DFT results

With HSE06 on r2SCAN geometries, we obtain for an In atom (bonded to 6 O; 3.32 Å from the defect) at an O vacancy holding one H (charge -1; as H on metal; the missing O was bonded to 3 In and 1 Ga; nearest metals In at 1.6 Å, In at 1.7 Å, In at 2.5 Å, In at 3.3 Å and In at 3.4 Å) in amorphous InGaZnO_x (In/Ga/Zn molar ratio 4/1/1) (remark: such values missed their lab check, which had only other elements; a learned potential made the glass; it may ionize in a larger cell; metals trap two of the electrons, and in HSE06 such forms are almost never as stable as charge +1) a C_Q (e²qQ/h) of ¹¹⁵In of 288 MHz. Calculations on an In atom (bonded to 6 O; to 5 O without the defect; 3.02 Å from the defect) at an O vacancy (charge +2; the missing O was bonded to 3 In; nearest metals In at 2.2 Å, In at 2.9 Å, In at 3.0 Å, Zn at 3.1 Å and Ga at 3.6 Å) in amorphous InGaZnO_x (In/Ga/Zn molar ratio 2/1/2) with HSE06 on r2SCAN geometries (remark: such values missed their lab check, which had only other elements; a learned potential made the glass) yield a C_Q (e²qQ/h) of ¹¹⁵In of -329 MHz. With HSE06 on r2SCAN geometries, we obtain for an In atom (bonded to 5 O; 3.76 Å from the defect) at an O vacancy (charge +2; the missing O was bonded to 3 In and 1 Zn; nearest metals In at 2.3 Å, In at 2.7 Å, Zn at 2.7 Å, In at 2.8 Å and In at 3.4 Å) in amorphous InGaZnO_x (In/Ga/Zn molar ratio 5/1/3) (remark: such values missed their lab check, which had only other elements; a learned potential made the glass; includes a lasting rearrangement of the glass) a C_Q (e²qQ/h) of ¹¹⁵In of -249 MHz. With r2SCAN, we obtain for an In atom (bonded to 5 O at 2.04 to 2.20 Å) (the higher in coupling of 2 such) in amorphous InGaZnO_x (In/Ga/Zn molar ratio 1/1/2) (melt-quench model no. 5, without defects) (remark: such values missed their lab check, which had only other elements; a learned potential made the glass) a C_Q (e²qQ/h) of ¹¹⁵In of 229 MHz and an asymmetry parameter of the nuclear quadrupole interaction of 0.83. With HSE06 on r2SCAN geometries, we obtain for an In atom (bonded to 5 O and 1 H; to 6 O without the defect; 1.96 Å from the defect) at an O vacancy holding two H (charge +2; as one H on metal and a hydroxyl; the missing O was bonded to 2 In and 1 Zn; nearest metals In at 2.1 Å, Zn at 2.1 Å, In at 2.2 Å, Ga at 2.9 Å and Zn at 3.4 Å) in non-crystalline InGaZnO4 formed by cooling at 3 kelvin per picosecond (remark: such values missed their lab check, which had only other elements; a learned potential made the glass; the sign means little, as η is near 1) a C_Q (e²qQ/h) of ¹¹⁵In of 183 MHz. Calculations on an In atom (bonded to 6 O; 2.53 Å from the defect) at interstitial H (charge -1; as a hydroxyl; nearest metals In at 2.5 Å, Zn at 2.5 Å, In at 2.6 Å, In at 2.6 Å and Zn at 2.7 Å) in amorphous InGaZnO_x (In/Ga/Zn molar ratio 2/1/1) with r2SCAN (remark: such values missed their lab check, which had only other elements; a learned potential made the glass; metals trap two of the electrons, and in HSE06 such forms are almost never as stable as charge +1) yield a C_Q (e²qQ/h) of ¹¹⁵In of 255 MHz and an asymmetry parameter of the nuclear quadrupole interaction of 0.41. Calculations on an In atom (bonded to 6 O; to 5 O without the defect; 3.83 Å from the defect) at an O vacancy (charge 0; the missing O was bonded to 3 In; nearest metals In at 1.5 Å, In at 2.0 Å, In at 2.3 Å, In at 3.4 Å and In at 3.6 Å) in amorphous In2O3 with r2SCAN (remark: such values missed their lab check, which had only other elements; a learned potential made the glass; it may ionize in a larger cell) yield a C_Q (e²qQ/h) of ¹¹⁵In of -190 MHz and an asymmetry parameter of the nuclear quadrupole interaction of 0.87. Calculations on an In atom (bonded to 5 O; to 6 O without the defect; 2.04 Å from the defect) at an O vacancy holding one H (charge -1; as H on metal; the missing O was bonded to 1 In and 2 Ga; nearest metals Ga at 1.7 Å, Ga at 1.9 Å, In at 2.0 Å, In at 3.2 Å and Ga at 3.2 Å) in amorphous In-Ga oxide (In:Ga = 3:1) with LAK on r2SCAN geometries (remark: such values missed their lab check, which had only other elements; a learned potential made the glass; it may ionize in a larger cell; metals trap two of the electrons, and in HSE06 such forms are almost never as stable as charge +1; the sign means little, as η is near 1) yield a C_Q (e²qQ/h) of ¹¹⁵In of 118 MHz. With HSE06 on r2SCAN geometries, we obtain for an In atom (bonded to 6 O at 2.03 to 2.29 Å) in amorphous In-Ga-Zn oxide (In:Ga:Zn = 3:1:1) (defect-free, quenched sample 2) (remark: such values missed their lab check, which had only other elements; a learned potential made the glass) a C_Q (e²qQ/h) of ¹¹⁵In of 201 MHz. With HSE06 on r2SCAN geometries, we obtain for an In atom (bonded to 6 O; 3.82 Å from the defect) at interstitial H (charge -1; as a hydroxyl; nearest metals Zn at 2.5 Å, In at 2.6 Å, In at 2.7 Å, In at 3.4 Å and In at 3.6 Å) in amorphous InGaZnO_x (In/Ga/Zn molar ratio 10/1/1) (remark: such values missed their lab check, which had only other elements; a learned potential made the glass; it may ionize in a larger cell; metals trap two of the electrons, and in HSE06 such forms are almost never as stable as charge +1; includes a lasting rearrangement of the glass) a C_Q (e²qQ/h) of ¹¹⁵In of 217 MHz. Calculations on an In atom (bonded to 6 O at 2.14 to 2.29 Å) in amorphous InGaZnO_x (In/Ga/Zn molar ratio 3/1/2) (melt-quench model no. 4, without defects) with r2SCAN with semicore states (remark: such values missed their lab check, which had only other elements; a learned potential made the glass) yield a C_Q (e²qQ/h) of ¹¹⁵In of 187 MHz. Calculations on an In atom (bonded to 6 O; 3.18 Å from the defect) at interstitial H (charge -1; as H on metal; nearest metals In at 1.8 Å, Zn at 2.3 Å, Zn at 2.6 Å, Zn at 2.7 Å and In at 3.2 Å) in amorphous In-Zn oxide (In:Zn = 1:1) with r2SCAN (remark: such values missed their lab check, which had only other elements; a learned potential made the glass; usually not the lowest form at this charge) yield a C_Q (e²qQ/h) of ¹¹⁵In of -116 MHz and an asymmetry parameter of the nuclear quadrupole interaction of 0.53. With LAK on r2SCAN geometries, we obtain for an In atom (bonded to 6 O at 2.07 to 2.52 Å) in indium gallium oxide (amorphous, 1 In per 1 Ga) (melt-quench model no. 2, without defects) (remark: such values missed their lab check, which had only other elements; a learned potential made the glass) a C_Q (e²qQ/h) of ¹¹⁵In of 149 MHz. With LAK on r2SCAN geometries, we obtain for an In atom (bonded to 5 O at 2.00 to 2.25 Å) in indium zinc oxide (amorphous, 1 In per 3 Zn) (melt-quench model no. 2, without defects) (remark: such values missed their lab check, which had only other elements; a learned potential made the glass) a C_Q (e²qQ/h) of ¹¹⁵In of -311 MHz. Calculations on an In atom (bonded to 6 O; 2.86 Å from the defect) at interstitial H (charge -1; as H on metal; nearest metals In at 2.1 Å, In at 2.2 Å, In at 2.2 Å, In at 2.9 Å and Zn at 2.9 Å) in amorphous InGaZnO_x (In/Ga/Zn molar ratio 5/1/6) with r2SCAN (remark: such values missed their lab check, which had only other elements; a learned potential made the glass; usually not the lowest form at this charge) yield a C_Q (e²qQ/h) of ¹¹⁵In of -204 MHz and an asymmetry parameter of the nuclear quadrupole interaction of 0.85. Calculations on an In atom (bonded to 6 O at 2.12 to 2.35 Å) in amorphous In-Ga-Zn oxide (In:Ga:Zn = 2:1:3) (defect-free, quenched sample 1) with HSE06 on r2SCAN geometries (remark: such values missed their lab check, which had only other elements; a learned potential made the glass) yield a C_Q (e²qQ/h) of ¹¹⁵In of 238 MHz. With LAK on r2SCAN geometries, we obtain for an In atom (bonded to 5 O and 1 H; to 6 O without the defect; 2.05 Å from the defect) at an O vacancy holding one H (charge +1; as H on metal; the missing O was bonded to 3 In and 1 Zn; nearest metals Zn at 2.1 Å, In at 2.1 Å, In at 2.6 Å, In at 3.1 Å and In at 3.2 Å) in amorphous In-Zn oxide (In:Zn = 1:2) (remark: such values missed their lab check, which had only other elements; a learned potential made the glass) a C_Q (e²qQ/h) of ¹¹⁵In of -268 MHz. With r2SCAN, we obtain for an In atom (bonded to 6 O; 3.87 Å from the defect) at an O vacancy holding two H (charge 0; as two H on metals; the missing O was bonded to 1 Ga and 3 Zn; nearest metals Ga at 1.8 Å, Zn at 2.0 Å, Zn at 2.2 Å, Zn at 2.2 Å and Ga at 3.0 Å) in amorphous InGaZnO_x (In/Ga/Zn molar ratio 1/3/2) (remark: such values missed their lab check, which had only other elements; a learned potential made the glass; the sign means little, as η is near 1) a C_Q (e²qQ/h) of ¹¹⁵In of 178 MHz and an asymmetry parameter of the nuclear quadrupole interaction of 0.93. With r2SCAN with semicore states, we obtain for an In atom (bonded to 5 O at 2.05 to 2.32 Å) in indium gallium oxide (amorphous, 1 In per 5 Ga) (melt-quench model no. 1, without defects) (remark: such values missed their lab check, which had only other elements; a learned potential made the glass) a C_Q (e²qQ/h) of ¹¹⁵In of -307 MHz. Calculations on an In atom (bonded to 5 O at 2.08 to 2.20 Å) in amorphous In-Ga-Zn oxide (In:Ga:Zn = 1:2:1) (defect-free, quenched sample 3) with LAK on r2SCAN geometries (remark: such values missed their lab check, which had only other elements; a learned potential made the glass; the sign means little, as η is near 1) yield a C_Q (e²qQ/h) of ¹¹⁵In of 169 MHz.